Calculated properties

Crystal  Symmetry  Case  Functional  Remark  Transition-state energy for splitting H2O in RPBE [eV]
PbLa3Sb4Se4S8  P1  (100) surface  RPBE  on the S side of (100), O next to La, H to La and S, at a higher saddle than the lowest, with the bond at 1.38 Å  0.31